DFT results

| compound | system | theory | remark | result |
|---|---|---|---|---|
| interstitial O in amorphous In-Ga-Zn oxide (In:Ga:Zn = 2:1:1) | at a site where it rests at charge 0 as a peroxide ion, with O bonded to Ga at 2.01 Å, In at 2.18 Å, and O bonded to In at 2.20 Å, In at 2.21 Å, In at 2.60 Å | hybrid DFT (HSE06) | a learned potential made the glass; not checked against measurements, and a related check on crystals missed; a single hole may be bound too weakly; one site in one model | effective correlation energy U -0.51 eV |
| near-interface V_N in a pseudomorphic Al$_{0.5}$Ga$_{0.5}$N/GaN(0001) heterostructure | 1.0 Å deep in Al$_{0.5}$Ga$_{0.5}$N, from interface 1 (Ga-polar (0001) GaN against Al$_{0.5}$Ga$_{0.5}$N), coordinated by 1 Al and 3 Ga | DFT (r2SCAN) | one site in one model; the same calculation in HSE06 missed its lab check | effective correlation energy U (charge +2) 0.00 eV; effective correlation energy U (charge +1) 2.59 eV; effective correlation energy U (charge 0) 0.25 eV; effective correlation energy U (charge -1) 0.86 eV |
| interstitial O in amorphous In-Ga-O with an In/Ga atomic ratio of 1/2 | site where the 0 charge state forms a peroxide anion, each O coordinated to two Ga, at 1.90 and 2.05 Å for one O and 1.97 and 2.01 Å for the other | HISS | a learned potential made the glass; not checked against measurements, and a related check on crystals missed; a single hole may be bound too weakly; one site in one model; includes a lasting rearrangement of the glass | effective correlation energy U -1.15 eV |
| substitutional N on the O site in amorphous In-Ga-O (In:Ga = 2:1) | threefold O site in the pristine host, with Ga at 1.90 Å and In at 2.03 and 2.18 Å | DD-PBE0 | a learned potential made the glass; not checked against measurements, and a related check on crystals missed; a single hole may be bound too weakly; one site in one model | effective correlation energy U 0.13 eV |
| substitutional N on the O site in amorphous In-Zn-O (In:Zn = 1:2) | on the oxygen site formerly bound to zinc at 2.00 and 2.09 Å and to indium at 2.08 and 2.09 Å | HSE06 (relaxed in HSE06) | a learned potential made the glass; not checked against measurements, and a related check on crystals missed; one site in one model; may include the glass's own relaxation; includes a lasting rearrangement of the glass | effective correlation energy U -0.58 eV |
| an O vacancy near the interface of monoclinic HfO2(001) on amorphous SiO2 | 0.8 Å into the monoclinic HfO2 from interface 2, at a site bonded to 2 Hf | HISS | one site in one model; the same calculation in HSE06 missed its lab check | effective correlation energy U (charge +1) 0.63 eV; effective correlation energy U (charge 0) 1.26 eV; effective correlation energy U (charge -1) 0.59 eV |
| near-interface Si dangling bond (back bonds: 2 Si, 1 O) in Al$_2$O$_3$ on Si(001) | in the silicon layer, 0.6 Å away from interface 2 with Al$_2$O$_3$, bottom (001) face | hybrid DFT (HSE06) | one site in one model; this method failed its lab check | effective correlation energy U (charge 0) 0.20 eV |
| molecular O$_2$ at an interstitial site in a-InGaZnO$_4$ with a reduced density of 5.53 g/cm³ | void-adjacent site whose q = 0 configuration is triplet O$_2$ with neither O metal-bound | DD-PBE0 | a learned potential made the glass; not checked against measurements, and a related check on crystals missed; one site in one model; includes a lasting rearrangement of the glass | effective correlation energy U 0.18 eV |
| interstitial O in amorphous In-Ga-Zn-O with an In:Ga:Zn atomic ratio of 5:1:6 | at a site where it rests at charge 0 as a peroxide ion, with O bonded to In at 2.24 Å, In at 2.31 Å, Zn at 2.42 Å, and O bonded to In at 2.20 Å, In at 2.31 Å, In at 2.35 Å | HSE06 (relaxed in HSE06) | a learned potential made the glass; not checked against measurements, and a related check on crystals missed; one site in one model | effective correlation energy U -0.93 eV |
| H interstitial near the interface between HfO$_2$/SiO$_2$ and Si$_{0.75}$Ge$_{0.25}$(001) strained to Si | 0.6 Å into the amorphous SiO2 from interface 4, the lower (001) face of Si0.75Ge0.25 against SiO2, bonded to 2 Si at charge +1, bonded to 1 Si at charge -1 | HISS | one site in one model; a lower state of another sort isn't counted; its depth differs with its charge; the same calculation in HSE06 missed its lab check | effective correlation energy U (charge 0) 0.73 eV |
| interstitial H near the interface of pseudomorphic Si0.75Ge0.25 on Si(001) | 4.1 Å into the Si0.75Ge0.25 from interface 1, bonded to 1 Ge + 1 Si at charge +1, bonded to 1 Si at charge -1 | TASK | one site in one model; the same calculation in HSE06 missed its lab check | effective correlation energy U (charge 0) -0.34 eV |
| substitutional N on the O site in amorphous In-Zn-O (In:Zn = 1:3) | at an O site with original bond lengths of 1.97, 1.99 and 2.06 Å (Zn–O) and 2.22 Å (In–O) | hybrid DFT (HSE06) | a learned potential made the glass; not checked against measurements, and a related check on crystals missed; a single hole may be bound too weakly; one site in one model | effective correlation energy U -0.24 eV |
| C on Si's site near the interface of nitrided SiO2 on 4H-SiC(11-20) | 0.9 Å into the 4H-SiC from interface 2, at a site bonded to 1 C + 2 N + 1 O | DFT (r2SCAN) | one site in one model; the same calculation in HSE06 missed its lab check | effective correlation energy U (charge 0) 3.25 eV; effective correlation energy U (charge -1) 0.43 eV |
| an O vacancy near the interface of amorphous SiO2 on amorphous InGaZnO4 | 0.7 Å into the amorphous InGaZnO4 from interface 2, at a site bonded to 1 In + 1 Si + 1 Zn | HISS | one site in one model; a lower structure may be missing; the same calculation in HSE06 missed its lab check | effective correlation energy U (charge +1) -0.50 eV |
| an N vacancy near the interface of Si3N4 on the polar faces of Al0.25Ga0.75N | 1.2 Å into the amorphous Si3N4 from interface 1, the metal face, (0001), of Al0.25Ga0.75N against Si3N4, at a site bonded to 1 Ga + 2 Si | TASK | one site in one model; the same calculation in HSE06 missed its lab check | effective correlation energy U (charge +2) -0.65 eV; effective correlation energy U (charge +1) 2.44 eV; effective correlation energy U (charge 0) 0.14 eV |
| interstitial O$_2$ in amorphous InGaZnO_x (In:Ga:Zn = 1:1:4) | at the edge of a void, settling at charge 0 as a triplet O$_2$ molecule attached by a 2.48 Å O–Zn bond, the remaining O having zero metal coordination | HISS | a learned potential made the glass; not checked against measurements, and a related check on crystals missed; one site in one model | effective correlation energy U 0.07 eV |
| interstitial O$_2$ in amorphous Ga-Zn-O (Ga:Zn = 2:1) | at a site beside a void where it rests at charge 0 as a triplet O2 molecule, with O bonded to Zn at 2.34 Å, Zn at 2.48 Å, and O bonded to Zn at 2.37 Å | HISS | a learned potential made the glass; not checked against measurements, and a related check on crystals missed; one site in one model; includes a lasting rearrangement of the glass | effective correlation energy U 0.96 eV |
| interstitial O in amorphous In-Ga-O with an In/Ga atomic ratio of 1/5 | site where the 0 charge state forms a peroxide anion, each O coordinated to two Ga, at 1.97 and 2.01 Å for one O and 1.92 and 2.02 Å for the other | DD-PBE0 | a learned potential made the glass; not checked against measurements, and a related check on crystals missed; a single hole may be bound too weakly; one site in one model | effective correlation energy U -1.51 eV |
| O interstitial near the amorphous HfO$_2$/amorphous InGaZn$_4$O$_7$ interface | distance to interface 1 = 1.2 Å, in a-HfO$_2$, CN(O) = 2 at q = +2, CN(Hf) = 2 and CN(Zn) = 1 at q = -2 | HISS | one site in one model; the defect moves or rebonds away from this site; the same calculation in HSE06 missed its lab check | effective correlation energy U (charge 0) 2.08 eV |
| interstitial O in amorphous In-Ga-Zn-O with an In:Ga:Zn atomic ratio of 5:1:3 | site with a peroxo group for q = 0, binding Zn (1.97 Å) and In (2.35 Å) through one O, and two In (2.11, 2.16 Å) through the other | DD-PBE0 | a learned potential made the glass; not checked against measurements, and a related check on crystals missed; a single hole may be bound too weakly; one site in one model | effective correlation energy U -0.34 eV |
| oxygen vacancy (V_O) close to the interface between amorphous HfO$_2$ and amorphous InGaZnO$_4$ | a-InGaZnO$_4$ side, 0.7 Å from interface 1, local coordination 1 Hf + 1 In + 1 Zn | hybrid DFT (HSE06) | one site in one model; a nearby site is lower; a lower state of another sort isn't counted; a lower structure may be missing; this method missed its lab check | effective correlation energy U (charge +1) -0.62 eV |
| peroxide-type STH defect (q = +2) in a-InGaZnO (In/Ga/Zn = 1/2/1) | on atoms within a few Å of an O site at the top of the valence band, originally bonded to Ga at 1.92 Å, Zn at 1.92 Å, Zn at 1.95 Å, In at 2.41 Å | hybrid DFT (HSE06) | a learned potential made the glass; not checked against measurements, and a related check on crystals missed; a single hole may be bound too weakly; one site in one model; includes a lasting rearrangement of the glass | effective correlation energy U -0.55 eV |
| an O vacancy near the interface of amorphous Al2O3 on amorphous In3GaZn2O8 | 5.2 Å into the amorphous Al2O3 from interface 1, at a site bonded to 4 Al | HISS | one site in one model; a nearby site is lower; a lower state of another sort isn't counted; a lower structure may be missing; the same calculation in HSE06 missed its lab check | effective correlation energy U (charge +1) -0.77 eV |
| oxygen vacancy (V_O) close to the interface between amorphous HfO$_2$ and amorphous InGa$_3$Zn$_2$O$_8$ | at a depth of 2.5 Å in amorphous InGa$_3$Zn$_2$O$_8$ from interface 1, with 2 Ga and 1 In nearest neighbors | DFT (r2SCAN) | one site in one model; includes a wider rearrangement of the stack; not converged with the cell's size; a lower structure may be missing; the same calculation in HSE06 missed its lab check | effective correlation energy U (charge +1) -0.83 eV |